Computed values

With r2SCAN+D3(BJ), we obtain for a neutral Va(Rh) center (site 4 of 4) in PtRh9Ru2 (P4/mmm) (supercell of 48 atoms) an electronic DOS in a window of about ±0.4 eV centered on the Fermi energy of 1.175 states/eV per atom.

With GAM, we obtain for a neutral C(i) center in SnPtCa (P31m) (supercell of 27 atoms) an electronic DOS in a window of about ±0.4 eV centered on the Fermi energy of 0.482 states/eV per atom.

With PBEsol, we obtain for BiPd2Sr (Pna2_1) an electronic DOS in a window of about ±0.4 eV centered on the Fermi energy of 0.334 states/eV per atom.

With HSE12s, we obtain for an Y(Ta) center (14-fold site) in Ta2Se (P4/nmm) (on 1 of 16 sublattice sites) an electronic DOS in a window of about ±0.4 eV centered on the Fermi energy of 0.432 states/eV per atom.

With r2SCAN, we obtain for CuRh5Ti4 (P4/mmm) an electronic DOS in a window of about ±0.4 eV centered on the Fermi energy of 0.810 states/eV per atom.

With vdW-DF2, we obtain for Cu11Sb3 (Pm) an electronic DOS in a window of about ±0.4 eV centered on the Fermi energy of 0.240 states/eV per atom.

With r2SCAN, we obtain for a neutral Va(Te) center (site 2 of 2) in Sc6Si2Te3Se (P-1) (supercell of 36 atoms) an electronic DOS in a window of about ±0.4 eV centered on the Fermi energy of 0.428 states/eV per atom.

With r2SCAN, we obtain for a neutral Sb(i) center in In2Ti5Sb (I4/mmm) (supercell of 32 atoms) an electronic DOS in a window of about ±0.4 eV centered on the Fermi energy of 0.792 states/eV per atom.

With r2SCAN+rVV10, we obtain for Zn substituting for Sn (site 1 of 2) in CrPd12Sn3 (P4/mmm) (1 in 6) an electronic DOS in a window of about ±0.4 eV centered on the Fermi energy of 0.719 states/eV per atom, a spin polarization around the Fermi energy of 23.86 %, a cell spin magnetic moment of 6.176 μ_B and a largest local spin magnetic moment μ_spin of 3.430 μ_B.

With PBEsol, we obtain for a Zn(Au) center in Cu2AuPt9 (P4/mmm) (on 1 of 4 sublattice sites) an electronic DOS in a window of about ±0.4 eV centered on the Fermi energy of 0.862 states/eV per atom.

With HSE06, we obtain for AgCu2Al4 (Fmm2) an electronic DOS in a window of about ±0.4 eV centered on the Fermi energy of 0.300 states/eV per atom.

Calculations on a neutral La vacancy (site 3 of 4) in La10Sn4O3 (I4/mmm) (34-atom cell) with PBEsol yield an electronic DOS in a window of about ±0.4 eV centered on the Fermi energy of 0.829 states/eV per atom.

Calculations on GaRhV6 (Pm-3) with r2SCAN+rVV10 yield an electronic DOS in a window of about ±0.4 eV centered on the Fermi energy of 1.006 states/eV per atom.

With SOGGA11, we obtain for a neutral Ag vacancy in MgPtPdAg (Pmmm) (32-atom cell) an electronic DOS in a window of about ±0.4 eV centered on the Fermi energy of 0.436 states/eV per atom.

With HSE06, we obtain for a Cl(Se) center in PtLa2Se (R-3m) (on 1 of 7 sublattice sites) an electronic DOS in a window of about ±0.4 eV centered on the Fermi energy of 0.565 states/eV per atom.

Calculations on a neutral Va(Ca) center in AuIr3Ca2Ge4 (P-4m2) (supercell of 40 atoms) with PBEsol yield an electronic DOS in a window of about ±0.4 eV centered on the Fermi energy of 0.554 states/eV per atom.

With revTPSS, we obtain for Se substituting for S (3-fold site) in LaCr6S8 (R-3) (1 in 16) an electronic DOS in a window of about ±0.4 eV centered on the Fermi energy of 0.429 states/eV per atom.

Calculations on a neutral Au(Pt) center (next to 1 Au and 11 Pt) in AuPt8 (I4/mmm) (supercell of 27 atoms) with AM05 yield an electronic DOS in a window of about ±0.4 eV centered on the Fermi energy of 1.454 states/eV per atom.

Calculations on a neutral Va(Pd) center (next to 1 Co and 11 Pd) in Pd8Co (I4/mmm) (supercell of 27 atoms) with PBEsol yield an electronic DOS in a window of about ±0.4 eV centered on the Fermi energy of 1.393 states/eV per atom, a spin polarization around the Fermi energy of -36.19 % and a largest local spin magnetic moment μ_spin of 2.245 μ_B.

Calculations on Heusler SnPd2Dy with r2SCAN yield an electronic DOS in a window of about ±0.4 eV centered on the Fermi energy of 1.417 states/eV per atom, a spin polarization around the Fermi energy of -67.14 % and a largest local spin magnetic moment μ_spin of 4.835 μ_B. In experiments on it, the ordered moment is 6.7 μB (L2_1 (Heusler), for Dy).

Calculations on a neutral Va(Ga) center (4-fold site) in Ga5InSr5 (P-6m2) (supercell of 33 atoms) with PBEsol yield an electronic DOS in a window of about ±0.4 eV centered on the Fermi energy of 0.566 states/eV per atom.

With HSE06, we obtain for a sheet of Ni2TeSe3 an electronic DOS in a window of about ±0.4 eV centered on the Fermi energy of 0.248 states/eV per atom.

Calculations on a neutral Va(Ta) center in PdNb6Ta (I4/mmm) (supercell of 32 atoms) with r2SCAN yield an electronic DOS in a window of about ±0.4 eV centered on the Fermi energy of 0.942 states/eV per atom.

Calculations on a Hg(Al) center in Al2CoFe (P4/mmm) (5% Hg-doped, under +2.25% (001) epitaxial strain) with PBEsol yield an electronic DOS in a window of about ±0.4 eV centered on the Fermi energy of 0.832 states/eV per atom, a spin polarization around the Fermi energy of -37.07 %, a cell spin magnetic moment of 5.768 μ_B and a largest local spin magnetic moment μ_spin of 0.894 μ_B.

With r2SCAN+SOC, we obtain for a Zr(Sr) center in YSr4Se5 (I4/m) (on 1 of 16 sublattice sites) an electronic DOS in a window of about ±0.4 eV centered on the Fermi energy of 0.239 states/eV per atom.

Calculations on a Ta(Nb) center in 3R-NbSe2 (Ta doping level: 25%) with MN15-L (remark: doubtful: the cells may differ in a second way, such as a distortion that only some of them made, so their differences needn't come from the stated change) yield an electronic DOS in a window of about ±0.4 eV centered on the Fermi energy of 0.648 states/eV per atom.

With r2SCAN, we obtain for a neutral Al(Fe) center in L21 AlFe2Ti (supercell of 32 atoms) an electronic DOS in a window of about ±0.4 eV centered on the Fermi energy of 0.681 states/eV per atom, a spin polarization around the Fermi energy of -65.42 %, a cell spin magnetic moment of 6.199 μ_B and a largest local spin magnetic moment μ_spin of 1.444 μ_B.

With PBEsol, we obtain for a neutral Nb vacancy (site 5 of 5) in Nb14WFe (P4/mmm) (32-atom cell) an electronic DOS in a window of about ±0.4 eV centered on the Fermi energy of 1.094 states/eV per atom, a spin polarization around the Fermi energy of -0.87 %, a cell spin magnetic moment of 0.424 μ_B and a largest local spin magnetic moment μ_spin of 0.662 μ_B.

Calculations on nickeline (NiAs) with r2SCAN yield an electronic DOS in a window of about ±0.4 eV centered on the Fermi energy of 0.511 states/eV per atom.

With PBEsol, we obtain for Sn substituting for Si in Pd4Si (Fdd2) (1 in 6) an electronic DOS in a window of about ±0.4 eV centered on the Fermi energy of 0.498 states/eV per atom.

Calculations on In substituting for Ge in La4GeAs2 (I-42d) (1 in 4) with LDA yield an electronic DOS in a window of about ±0.4 eV centered on the Fermi energy of 0.766 states/eV per atom.

Calculations on a neutral Va(Cu) center in Cu2Pt3Ba (P6/mmm) (supercell of 36 atoms) with HSE06 yield an electronic DOS in a window of about ±0.4 eV centered on the Fermi energy of 0.277 states/eV per atom.